Calculated properties

When Ta2WMoS8 in Pmm2 (+2.4% uniaxial strain along [100], other dimensions held) is calculated with PBE, the density of states within about 0.4 eV of the Fermi energy is 0.402 states/eV per atom. When LaIr₃GeSi in P6₃/mmc is calculated with PBEsol, the density of states within about 0.4 eV of the Fermi energy is 0.288 states/eV per atom and the energy per atom referenced to the P6̄m2 atomic arrangement is 6.204 meV atom⁻¹. We ran LDA on HfTiNbN3 in P-3m1 and found that its density of states within about 0.4 eV of the Fermi energy is 0.401 states/eV per atom. When TiRuO₄ in P2₁/c ((010) in-plane biaxial strain of +3%) is calculated with PBEsol, the density of states within about 0.4 eV of the Fermi energy is 0.666 states/eV per atom, the spin polarisation in the vicinity of the Fermi level is -13.47 % and the max. atomic spin moment m_s is 0.318 μ_B. We ran PBEsol on Mn2GaAlSn2 in P4mm (no spin) and found that its density of states within about 0.4 eV of the Fermi energy is 1.121 states/eV per atom. We ran PBE on MnNbS4 in Amm2 (+0.8% biaxial strain in the (100) plane) and found that its density of states within about 0.4 eV of the Fermi energy is 0.437 states/eV per atom and its max. atomic spin moment m_s is 2.853 μ_B. When CrTiCN in Cm is calculated with PBEsol, the density of states within about 0.4 eV of the Fermi energy is 0.401 states/eV per atom and the max. atomic spin moment m_s is 1.491 μ_B. We ran PBE on Ti₄Ni₄GeSi₃ in Pm (at p = 4 GPa) and found that its density of states within about 0.4 eV of the Fermi energy is 0.516 states/eV per atom. We ran rVV10 on TeMoO₆ in P2₁/m (remark: doubtful) and found that its density of states within about 0.4 eV of the Fermi energy is 0.168 states/eV per atom. We ran r2SCAN+D3(BJ) on In₅SbSe₂Te₇ in P3m1 (fixed Bi₅SbSe₂Te₇ cell) and found that its density of states within about 0.4 eV of the Fermi energy is 0.317 states/eV per atom. We ran PBE on MoB₂ (molybdenum diboride) in P6₃/mmc (at p = 4 GPa) and found that its density of states within about 0.4 eV of the Fermi energy is 0.289 states/eV per atom. We ran PBE on Ag₂Cu₇Sn₂Bi in P3m1 and found that its density of states within about 0.4 eV of the Fermi energy is 0.247 states/eV per atom.